Computed values

When the reaction O-H* + Hf(NMe2)4 → O-Hf(NMe2)3* + HNMe2 (Hf(NMe2)4 = tetrakis(dimethylamido)hafnium) at a full inhibitor layer of trimethoxy(propyl)silane (bound by Si(nPr)(OMe)3 + H* → SiC5H13O2* + CH4O; 2.5 per nm²), less one molecule per cell, on amorphous HfO2 with 6.7 OH per nm² (1.19 nm² cell, gas at 10 Pa) is calculated with transition-state theory on ωB97M-V//r2SCAN+rVV10 (remark: not checked against measurements; from a constrained structure, not a true saddle; one patch of a glass that a learned potential made; the top may be a constrained point on the way into the layer; with estimated vibrations), the log10 of the net rate per site in s⁻¹ at 150 °C, for this reaction in the absence of competing ones is -4.8, the log10 of the net rate per site in s⁻¹ at 250 °C, for this reaction in the absence of competing ones is -5.3 and the log10 of the net rate per site in s⁻¹ at 350 °C, for this reaction in the absence of competing ones is -5.7.

We ran transition-state theory on HSE06-D3(BJ)//r2SCAN+rVV10 on the reaction O-[C4H12NSi]* + Ru(acac)3 → O-Ru(acac)2* + [C4H12NSi]acac (Ru(acac)3 = tris(acetylacetonato)ruthenium) at a full inhibitor layer of bis(dimethylamino)dimethylsilane (bound by SiMe2(NMe2)2 + H* → SiC4H12N* + C2H7N; 2.1 per nm²) on OH-terminated amorphous SiO2 (4.1 OH nm⁻²) (1.45 nm² cell, gas at 10 Pa) (remark: not checked against measurements; a higher saddle may lie on the way; crowded by its periodic images; one patch of a glass that a learned potential made; the slab has a lower form; with estimated vibrations) and found that its log10 of the net rate per site in s⁻¹ at 150 °C, for this reaction in the absence of competing ones is -41.1, its log10 of the net rate per site in s⁻¹ at 250 °C, for this reaction in the absence of competing ones is -34.2 and its log10 of the net rate per site in s⁻¹ at 350 °C, for this reaction in the absence of competing ones is -29.5.

When the reaction O-[C5H13O2Si]* + MoO2Cl2 → O-MoOCl2(O[C5H13O2Si])* at a full inhibitor layer of trimethoxy(propyl)silane (bound by Si(nPr)(OMe)3 + H* → SiC5H13O2* + CH4O; 2.0 per nm²) on OH-terminated amorphous TiO2 (4.1 OH nm⁻²) (1.46 nm² cell, gas at 10 Pa) is calculated with transition-state theory on ωB97M-V//r2SCAN+rVV10 (remark: not checked against measurements; an unconfirmed saddle; one patch of a glass that a learned potential made; the product can fall back, so it assumes a further step that takes 1 s; with estimated vibrations), the log10 of the net rate per site in s⁻¹ at 250 °C, for this reaction in the absence of competing ones is -9.5, the log10 of the net rate per site in s⁻¹ at 400 °C, for this reaction in the absence of competing ones is -10.4 and the log10 of the net rate per site in s⁻¹ at 550 °C, for this reaction in the absence of competing ones is -11.1.

When the reaction [C2H3O2]* + Mo(PhEt)2 → [C2H3O2]Mo(PhEt)* + PhEt (Mo(PhEt)2 = bis(ethylbenzene)molybdenum) at a full inhibitor layer of acetic acid (bound by AcOH + OH* → C2H3O2* + H2O; 5.4 per nm²), less one molecule per cell, on OH-terminated amorphous Al2O3 (7.2 OH nm⁻²) (1.11 nm² cell, gas at 10 Pa) is calculated with transition-state theory on HSE06-D3(BJ)//r2SCAN+rVV10 (remark: not checked against measurements; a higher saddle may lie on the way; an unconfirmed saddle; one patch of a glass that a learned potential made; the reference layer relaxed to a lower form; the slab has a lower form; with estimated vibrations), the log10 of the net rate per site in s⁻¹ at 150 °C, for this reaction in the absence of competing ones is -13.8, the log10 of the net rate per site in s⁻¹ at 250 °C, for this reaction in the absence of competing ones is -11.2 and the log10 of the net rate per site in s⁻¹ at 350 °C, for this reaction in the absence of competing ones is -9.5.

We ran transition-state theory on r2SCAN+rVV10 on the reaction N-H* + Zr(NMe2)4 → N-Zr(NMe2)3* + HNMe2 (Zr(NMe2)4 = tetrakis(dimethylamido)zirconium) on non-crystalline Si3N4 with 4.3 surface NH2 and 4.3 surface NH per square nanometer (1.16 nm² cell, gas at 10 Pa) (remark: this method missed its lab check on sticking probabilities; crowded by its periodic images; includes a surface proton's move; its edge-sharing tetrahedra may be unusually reactive; one patch of a glass that a learned potential made; the slab has a lower form) and found that its log10 of the net rate per site in s⁻¹ at 150 °C, for this reaction in the absence of competing ones is 3.9, its log10 of the net rate per site in s⁻¹ at 250 °C, for this reaction in the absence of competing ones is 2.5, its log10 of the net rate per site in s⁻¹ at 350 °C, for this reaction in the absence of competing ones is 1.1 and its log10 of the net rate per site in s⁻¹ at 450 °C, for this reaction in the absence of competing ones is 0.1.

When the reaction AlMe2(OiPr) → AlMe(OiPr)* + Me* (AlMe2(OiPr) = isopropoxodimethylaluminium) at a full inhibitor layer of acetic acid (bound by AcOH → C2H3O2* + ½ H2; 6.7 per nm²), less one molecule per cell, on bare Cu(111) surface (1.48 nm² cell, gas at 10 Pa) is calculated with transition-state theory on rev-vdW-DF2//r2SCAN+rVV10 (remark: not checked against measurements; an unconfirmed saddle; the inhibitors move aside, over an unknown barrier; with estimated vibrations), the log10 of the net rate per site in s⁻¹ at 150 °C, for this reaction in the absence of competing ones is -2.8, the log10 of the net rate per site in s⁻¹ at 250 °C, for this reaction in the absence of competing ones is -2.6 and the log10 of the net rate per site in s⁻¹ at 350 °C, for this reaction in the absence of competing ones is -2.4.

We ran transition-state theory on r2SCAN+rVV10 on the reaction MoCl5 → MoCl4* + Cl* at a full inhibitor layer of (dimethylamino)trimethylsilane (bound by SiMe3(NMe2) + H* → SiC3H9* + C2H7N; 3.9 per nm²) on OH-terminated amorphous Ta2O5 (4.7 OH nm⁻²) (1.27 nm² cell, gas at 10 Pa) (remark: not checked against measurements; from a constrained structure, not a true saddle; includes a rearrangement of the surface; one patch of a glass that a learned potential made; the final products' energy is unknown; the slab has a lower form; with estimated vibrations) and found that its log10 of the net rate per site in s⁻¹ at 250 °C, for this reaction in the absence of competing ones is -27.3, its log10 of the net rate per site in s⁻¹ at 400 °C, for this reaction in the absence of competing ones is -21.2 and its log10 of the net rate per site in s⁻¹ at 550 °C, for this reaction in the absence of competing ones is -17.3.

When the reaction MoCl5 → MoCl4* + Cl* at a full inhibitor layer of methanethiol (bound by MeSH → CH3S* + ½ H2; 8.1 per nm²), less one molecule per cell, on bare W(110) surface (1.48 nm² cell, gas at 10 Pa) is calculated with transition-state theory on r2SCAN+rVV10 (remark: not checked against measurements; a product has no bond to the surface, and might desorb; each molecule is taken to wait as the bound ion; the adsorbed precursor is ionized, so this holds only at about one per cell; the product can fall back, so it assumes a further step that takes 1 s; the reference layer relaxed to a lower form; with estimated vibrations), the log10 of the net rate per site in s⁻¹ at 250 °C, for this reaction in the absence of competing ones is -8.0, the log10 of the net rate per site in s⁻¹ at 400 °C, for this reaction in the absence of competing ones is -6.4 and the log10 of the net rate per site in s⁻¹ at 550 °C, for this reaction in the absence of competing ones is -5.4.

When the reaction [C6H6N]* + Ru(cymene)(chd) → [C6H6N]Ru(cymene)* + chd (Ru(cymene)(chd) = (1,3-cyclohexadiene)(p-cymene)ruthenium) at a full inhibitor layer of aniline (bound by aniline → C6H6N* + ½ H2; 1.9 per nm²), less one molecule per cell, on bare Ru(0001) surface (1.57 nm² cell, gas at 10 Pa) is calculated with transition-state theory on rev-vdW-DF2//r2SCAN+rVV10 (remark: not checked against measurements; crowded by its periodic images; from a constrained structure, not a true saddle; the separated products may be too high; with estimated vibrations), the log10 of the net rate per site in s⁻¹ at 150 °C, for this reaction in the absence of competing ones is -7.5, the log10 of the net rate per site in s⁻¹ at 250 °C, for this reaction in the absence of competing ones is -3.6 and the log10 of the net rate per site in s⁻¹ at 350 °C, for this reaction in the absence of competing ones is -0.9.

We ran transition-state theory on rev-vdW-DF2//r2SCAN+rVV10 on the reaction SiH2(NEt2)2 → C8H21N2Si* + H* (by C-H scission; SiH2(NEt2)2 = bis(diethylamino)silane) at a full inhibitor layer of aniline (bound by aniline → C6H6N* + ½ H2; 2.6 per nm²) on bare Mo(110) (1.54 nm² cell, gas at 10 Pa) (remark: not checked against measurements; assumes that the H is carried off; with estimated vibrations) and found that its log10 of the net rate per site in s⁻¹ at 150 °C, for this reaction in the absence of competing ones is -26.1, its log10 of the net rate per site in s⁻¹ at 250 °C, for this reaction in the absence of competing ones is -21.8 and its log10 of the net rate per site in s⁻¹ at 350 °C, for this reaction in the absence of competing ones is -18.8.

We ran transition-state theory on r2SCAN+rVV10 on the reaction O-H* + Si(nPr)(OMe)3 → O-Si(nPr)(OMe)2* + MeOH (Si(nPr)(OMe)3 = trimethoxy(propyl)silane) on hydroxylated monoclinic ZrO2(-111), with 4.5 bridging OH per nm² (1.33 nm² cell, gas at 10 Pa) (remark: this method missed its lab check on sticking probabilities; includes a rearrangement of the surface) and found that its log10 of the net rate per site in s⁻¹ at 150 °C, for this reaction in the absence of competing ones is 4.3, its log10 of the net rate per site in s⁻¹ at 250 °C, for this reaction in the absence of competing ones is 4.3, its log10 of the net rate per site in s⁻¹ at 350 °C, for this reaction in the absence of competing ones is 4.2 and its log10 of the net rate per site in s⁻¹ at 450 °C, for this reaction in the absence of competing ones is 4.1.

We ran transition-state theory on rev-vdW-DF2//r2SCAN+rVV10 on the reaction PhNMe2 → C8H10N* + H* (by C-H scission, with the H going to the surface's N; PhNMe2 = N,N-dimethylaniline) on clean TiN(100) (1.16 nm² cell, gas at 10 Pa) (remark: this method missed its lab check on sticking probabilities; the product can fall back, so it assumes a further step that takes 1 s; with estimated vibrations) and found that its log10 of the net rate per site in s⁻¹ at 150 °C, for this reaction in the absence of competing ones is -14.9, its log10 of the net rate per site in s⁻¹ at 250 °C, for this reaction in the absence of competing ones is -14.9, its log10 of the net rate per site in s⁻¹ at 350 °C, for this reaction in the absence of competing ones is -14.9 and its log10 of the net rate per site in s⁻¹ at 450 °C, for this reaction in the absence of competing ones is -14.9.

We ran transition-state theory on HSE06-D3(BJ)//r2SCAN+rVV10 on the reaction O-[C3H9Si]* + MoCl5 → O-MoCl4* + [C3H9Si]Cl at a full inhibitor layer of (dimethylamino)trimethylsilane (bound by SiMe3(NMe2) + H* → SiC3H9* + C2H7N; 2.8 per nm²) on model native oxide of Cu: Cu2O(100), bridging OH coverage 5.6 per nm² (1.43 nm² cell, gas at 10 Pa) (remark: not checked against measurements; an unconfirmed saddle; its electronic state is in doubt; the adsorbed precursor is ionized, so this holds only at about one per cell; with estimated vibrations) and found that its log10 of the net rate per site in s⁻¹ at 250 °C, for this reaction in the absence of competing ones is -18.6, its log10 of the net rate per site in s⁻¹ at 400 °C, for this reaction in the absence of competing ones is -14.4 and its log10 of the net rate per site in s⁻¹ at 550 °C, for this reaction in the absence of competing ones is -11.7.

When the reaction Si-H* + PCl3 → Si-Cl* + PHCl2 on Si(110) surface with each topmost Si atom capped by one hydrogen atom (1.25 nm² cell, gas at 10 Pa) is calculated with transition-state theory on r2SCAN+rVV10 (remark: this method missed its lab check on sticking probabilities), the log10 of the net rate per site in s⁻¹ at 150 °C, for this reaction in the absence of competing ones is -19.6, the log10 of the net rate per site in s⁻¹ at 250 °C, for this reaction in the absence of competing ones is -15.8, the log10 of the net rate per site in s⁻¹ at 350 °C, for this reaction in the absence of competing ones is -13.2 and the log10 of the net rate per site in s⁻¹ at 450 °C, for this reaction in the absence of competing ones is -11.3.